Calculated properties

Calculations on a freestanding (-111)-oriented monoclinic HfO2 (P21/c) thin film with a thickness of 4 cation layers (bare) with one-shot HSE06 on r2SCAN+rVV10 orbitals and geometries (remark: not checked against measurements; the k-mesh can miss a band edge) yield an electron affinity E_vac − EC (bulk EC, avg. of both faces) of 2.26 eV. With one-shot HSE06 on r2SCAN+rVV10 orbitals and geometries, we obtain for a free-standing (-101) film of 8 cation layers cut from monoclinic (P21/c) Hf0.5Zr0.5O2 (Hf and Zr in alternate planes, at -3% biaxial strain, bare) (remark: not checked against measurements; the k-mesh can miss a band edge) an electron affinity E_vac − EC (bulk EC, avg. of both faces) of 2.18 eV. With r2SCAN+rVV10, we obtain for a freestanding (010)-oriented ZrO2 thin film 6 cation layers thick, cut from the ferroelectric orthorhombic Pca2_1 phase (polar axis c, with 1 × (O replaced by NH) on each face per 27 Å² cell) (remark: not checked against measurements; sensitive to the arrangement of H; the k-mesh can miss a band edge) an electron affinity E_vac − EC (bulk EC, avg. of both faces) of 2.43 eV. With one-shot HSE06 on r2SCAN+rVV10 orbitals and geometries, we obtain for a freestanding rutile-type TiO2 (P42/mnm) nanosheet with (100) faces and a thickness of 6 cation layers (2×2 cell, with 1 H2O taken up on each face per 54 Å² cell) (remark: not checked against measurements; sensitive to the arrangement of H; one-shot gaps come out too wide in this compound; the k-mesh can miss a band edge) an electron affinity averaged over both surfaces of 4.13 eV and a calculated bandgap (counting any surface states) of 4.2 eV. With r2SCAN+rVV10, we obtain for an unsupported 8-cation-layer slab model of the (0001) surface of α-Al2O3 (corundum, R-3c) (indexed on a 4.8 × 4.8 × 13.0 Å cell, at -2% biaxial strain, bare) (remark: not checked against measurements; the k-mesh can miss a band edge) an electron affinity E_vac − EC (bulk EC, avg. of both faces) of -1.30 eV.